First-principles data

Task: estimate the HISS result for the Mg_Zn–N_O pair in InGaZnO4 (indium gallium zinc oxide) (No. 10) (cation-ordered structure, O site coordinated by 2 Ga + 2 Zn, average distance 2.03 Å, total magnetic moment 1 μB for q = +2 and 0 μB for q = +1, metastable configuration for q = +2) (remark: one charge is never the lowest (negative U); the pair isn't bound at some charges).
Answer: mass-weighted lattice relaxation ΔQ between the +2 and +1 charge states 2.99 amu^½ Å and maximum atomic displacement between charge states +2 and +1 0.21 Å

Task: estimate the HSE result for interstitial H near the interface of amorphous La2O3 on amorphous SiO2 (3.5 Å into the amorphous SiO2 from interface 2, bonded to 1 O at charge +1, bonded to 1 Si at charge -1) (remark: one site in one model; one charge is only metastable; includes a wider rearrangement of the stack; this method missed its lab check; includes rebonding).
Answer: 1D configuration coordinate offset ΔQ, charge states +1/0 21.0 amu^½ Å